DFT results

| crystal | case | method | remark | result |
|---|---|---|---|---|
| clean amorphous Al2O3 surface | surface Al atom (bonded to 4 O, and to C of the adsorbate; 0.9 Å below the adsorbate-free surface's top heavy atom) beside reacted AlMe3 (split into C2H6Al (on Al and O) and CH3 (on Al)), 0.90 nm⁻² coverage | PBEsol ΔSCF on r2SCAN+rVV10 geometries | its lab check passed, but had no case like this; one small patch, and a learned potential made the glass; other products may be lower | Al 2p3/2 core-level shift with respect to the substrate line -0.36 eV |
| bare RuAl(110) | surface Al atom (bonded to 8 Ru and 6 Al; 2.1 Å below the surface's top heavy atom; one of 8 alike) | RPBE ΔSCF on r2SCAN+rVV10 geometries | its lab check passed, but had no case like this | Al 2p3/2 core-level shift with respect to the substrate line 0.07 eV |
| AlN(10-10) (clean surface) | surface Al atom (bonded to 4 N; 0.8 Å below the surface's top heavy atom; one of 6 alike) | HSE06 ΔSCF on r2SCAN+rVV10 geometries | its lab check passed, but had no case like this | Al 2p3/2 core-level shift with respect to the substrate line -0.38 eV |
| NiAl(110) (clean surface) | surface Al atom (bonded to 6 Ni and 2 Al, and to Ga of the adsorbate; 0.2 Å above the adsorbate-free surface's top heavy atom) beside intact adsorbed GaEt3, 1.08 nm⁻² coverage | PBEsol ΔSCF on r2SCAN+rVV10 geometries | its lab check passed, but had no case like this; at best metastable, as a reacted form is lower | Al 2p3/2 core-level shift with respect to the substrate line 0.38 eV |
| amorphous SiO2 bearing 4.1 OH groups per square nanometer | Al atom (in C4H10AlO; bonded to O and C, and to O of the surface) of reacted AlMe2(OiPr) (split into C4H10AlO (on O) and CH3 (on Si)), 0.69 nm⁻² coverage | r2SCAN ΔSCF on r2SCAN+rVV10 geometries | not checked against measurements; one small patch, and a learned potential made the glass; the surface is metastable, as it has a lower form; other products may be lower | Al 2p3/2 core-level binding energy shift ΔE_B referenced to Al bonded to O and 2 C in the free Al(CH3)2(OiPr) molecule 0.85 eV; initial-state part of the Al 2p3/2 shift (relative to Al bonded to O and 2 C in gaseous AlMe2(OiPr)) 1.52 eV; final-state (screening) part of the Al 2p3/2 shift (relative to Al bonded to O and 2 C in gaseous AlMe2(OiPr)) -0.67 eV |